DFT-r2SCAN run on PdIr2Co (No. 166) finished: unscreened Drude plasma energy = 6.09 eV, minimum unscreened plasma energy over polarizations = 3.75 eV, −Re(ε)/Im(ε) at a wavelength of 633 nm = 0.99, absorptance averaged over the solar spectrum in the opaque limit = 22 %, T_vis of a 10 nm film = 15 %, spectral width of the hyperbolic regime = 0.00 eV